Computed values

| Formula | Symmetry | Method | Energy of mixing from K2TeO3 and Na2TeO3 in the P-3 structure [meV/atom] |
|---|---|---|---|
| ordered K$_{1.5}$Na$_{0.5}$TeO$_{3}$ | P$\bar{3}$ | PBEsol | 6.883 |